| crystal | symmetry | system | method | remark | result |
|---|---|---|---|---|---|
| TaCoW₂ | F4̄3m | +3% biaxial strain parallel to (001) | PBEsol | not the ground state | net magnetic moment 0.39 μB/atom |
| Hf₅ZrN₆ | C2/m | - | PBE | doubtful: it includes the strain energy of another functional's geometry | formation energy -1.69 eV/atom |
| MgZn₂O₃ | Imm2 | - | PBEsol | - | energy relative to the Cm structure -0.75 meV/atom |
| Hf₃S₅Se | - | 2D sheet, in-plane strain: +1.5%, biaxial | RPBE | - | mean electron effective mass 0.48 m_e |
| SiGe | Pmma | +2.4% biaxial strain in the (100) plane, other dimensions held | PBE | - | energy relative to the unstrained cell 14.19 meV/atom; mean in-plane stress, positive in tension 4.074 GPa |
| ZrZn₂Al | P4/mmm | - | revPBE | - | volume 17.1 Å³/atom |
| Zr₂PtNiSi₄ | Pm | - | PBE | - | density of states within about 0.2 eV of the Fermi level 0.346 states/eV per atom |
| baddeleyite-type TiO₂ | - | +0.8% biaxial strain parallel to (001) | PBEsol | - | energy relative to the unstrained cell 1.378 meV/atom; mean in-plane stress, positive in tension 3.202 GPa |
| Sn2NCl | P-4m2 | - | PBEsol | without LO-TO splitting | highest zone-center phonon frequency 437 cm-1 |
| Co₂OF₂ | I4/mmm | - | PBE+U | - | largest spin moment on one atom 2.690 μB |
| LuGa₃O₆ | Cm | - | MACE-MPA-0 (machine-learned potential) | - | volume 12.5 Å³/atom |
| HgTiPt₂ | Fm3̄m | - | PBEsol | - | calculated band gap 0.00 eV |
| HgMn₅Se₂Te₄ | P3m1 | - | LDA | doubtful | density of states within about 0.4 eV of the Fermi level 0.336 states/eV per atom; spin polarisation near the Fermi level -30.37 % |
| HfVO₄ | P4̄2₁m | -1% biaxial strain parallel to (001) | PBEsol | - | net magnetic moment 0.17 μB/atom |
| PbSnS₂ | R3̄m | - | PBEsol | - | volume 24.6 Å³/atom |
| TiSiO₄ | Cmmm | +0.8% biaxial strain parallel to (001) | HSE06 | - | calculated band gap 2.65 eV |